Computed values

* hydrogen-terminated silicon (100) (2×1, one hydrogen per dimer atom) compared to amorphous SiO2 with 4.1 OH groups per square nanometer, initial uptake of MoCl5 after the inhibitor trimethoxy(propyl)silane (100 Pa; a full layer wherever it stays), precursor partial pressure 10 Pa: transition-state theory on rev-vdW-DF2//r2SCAN+rVV10 (no better than guessing on published processes) (remark: this method missed its lab check on sticking probabilities; first steps on ideal surfaces, not a film's selectivity; one patch of a glass that a learned potential made; the slab has a lower form; this approach missed its lab check on selectivity; uptake on SiO2 may be too low) log10 relative uptake rate (H-terminated Si vs. SiO2, 250 °C) -2.9, log10 relative uptake rate (H-terminated Si vs. SiO2, 400 °C) -2.1, log10 relative uptake rate (H-terminated Si vs. SiO2, 550 °C) -1.6